Computed values

| Compound | Symmetry | Theory | Energy of mixing ΔE_mix (reference states: ZrRu and HfRu, both in space group Pm-3m) [meV/atom] |
|---|---|---|---|
| ordered Hf0.5Zr0.5Ru | Fm-3m | PET-OMat-S (machine-learned potential) | 1.058 |